Calculated properties

formula	space group	functional	result
Ge2RhSn3Y3	No. 189	r2SCAN	reflectance (λ = 450 nm) 50 %; reflectance (λ = 550 nm) 53 %; reflectance (λ = 633 nm) 57 %; reflectance (λ = 650 nm) 56 %
CeHN2U	No. 129	r2SCAN	calculated fundamental gap including spin–orbit effects 0.00 eV